DFT-PBE gives wurtzite GaSb a bulk elastic modulus of 46 GPa. As measured, GaSb (zincblende, F-43m) has a bulk modulus of 56.3 GPa.
MACE-MPA-0+D3(BJ) (machine-learned potential) gives InCuCs2I6 (space group Fm-3m, No. 225) a lowest q = 0 optical phonon frequency ν_opt (minus sign if imaginary) of 17.82 cm-1.
GFN1-xTB (tight binding) gives InGa2N3 (space group P-3m1, No. 164) (-1% [11-20] uniaxial strain) an energy relative to the unstrained structure of 0.594 meV/atom and a stress along the uniaxial loading direction (positive for tension) of -1.612 GPa.
MACE-MPA-0 (machine-learned potential) predicts that Nb2Ti4CN5 (space group P-3m1, No. 164) has a bulk elastic modulus of 285 GPa.